{"compound": "O1 Rb3", "space_group": "P6₃/mcm", "system": "(21-30)-oriented surface", "method": "r²SCAN+rVV10", "electron work function [eV]": 1.89}
{"compound": "Hf4 Ir1 Pt3 Sn4", "space_group": "P-43m", "system": "(100)-oriented surface", "method": "DFT (r2SCAN)", "electron work function [eV]": 4.22}
{"compound": "CoZn3", "space_group": "P63/mmc", "system": "(21-30) surface", "method": "DFT (r2SCAN)", "electron work function [eV]": 4.40}
{"compound": "SrGa2As2", "space_group": "P63/mmc", "system": "(10-10) surface", "method": "DFT (r2SCAN)", "electron work function [eV]": 3.44}
{"compound": "Hf3 O1", "space_group": "R-3c", "system": "(10-11)-oriented surface", "method": "DFT (r2SCAN)", "electron work function [eV]": 3.23}
{"compound": "Ga3 Tb1", "space_group": "P6₃/mmc", "system": "(10-11)-oriented surface", "method": "DFT (r2SCAN)", "electron work function [eV]": 4.15}
{"compound": "Er1 Ni2 P2", "space_group": "I4/mmm", "system": "(001)-oriented surface, NM calculation", "method": "DFT (r2SCAN)", "electron work function [eV]": 2.89}
{"compound": "Al1 Ga2 Nb1", "space_group": "I4/mmm", "system": "(112)-oriented surface", "method": "DFT (r2SCAN)", "electron work function [eV]": 4.23}
{"compound": "Li1 O1 Sr1", "space_group": "P4/nmm", "system": "(210)-oriented surface", "method": "DFT (r2SCAN)", "electron work function [eV]": 2.25}
{"compound": "Mg1 Si1 Te3", "space_group": "R-3", "system": "(0001)-oriented surface", "method": "r²SCAN+rVV10", "electron work function [eV]": 5.78}
{"compound": "B6 Co1 Sc1 V1", "space_group": "Pbam", "system": "(231)-oriented surface, NM calculation", "method": "DFT (r2SCAN)", "electron work function [eV]": 4.54}
{"compound": "Ge5 Nb19", "space_group": "P2/m", "system": "(31-3)-oriented surface", "method": "DFT (r2SCAN)", "electron work function [eV]": 3.83}
{"compound": "Ge2 Y1", "space_group": "I4₁/amd", "system": "(103)-oriented surface", "method": "DFT (PBEsol)", "electron work function [eV]": 4.21}
{"compound": "Ir4 Si5", "space_group": "P2₁/m", "system": "(10-1)-oriented surface", "method": "DFT (r2SCAN)", "electron work function [eV]": 4.68}
{"compound": "Ti2Ni2Sn", "space_group": "P42/mnm", "system": "(112) surface, no spin", "method": "DFT (r2SCAN)", "electron work function [eV]": 4.10}
{"compound": "Nb3 W1", "space_group": "Immm", "system": "(112)-oriented surface", "method": "DFT (r2SCAN)", "electron work function [eV]": 4.59}